Calculated properties

| compound | symmetry | system | theory | remark | log10 of the permeability in atoms/(m s) (100 °C) | log10 of the permeability in atoms/(m s) (400 °C) | log10 of the permeability in atoms/(m s) (800 °C) |
|---|---|---|---|---|---|---|---|
| TiN | Fm-3m | He migration by the interstitial mechanism, under 1 bar of He, as if the solution stayed dilute and no compound formed | PBEsol + harmonic transition-state theory on rescaled r2SCAN geometries and vibrations | not checked against measurements | -63.2 | -27.8 | -11.4 |